Calculated properties

RPBE//rev-vdW-DF2 gives the reaction Co(EtCp)2(g) + H2(g) + 2 SiH4(g) → CoSi2(s) + 7 C2H4(g) (remark: this method missed its lab check, putting depositions too far uphill) an electronic contribution to the reaction energy of -0.84 eV, a Gibbs reaction energy at 200 °C, all gases at 1 bar each of -3.00 eV, a Gibbs reaction energy at 300 °C, all gases at 1 bar each of -3.53 eV and a Gibbs reaction energy at 400 °C, all gases at 1 bar each of -4.05 eV.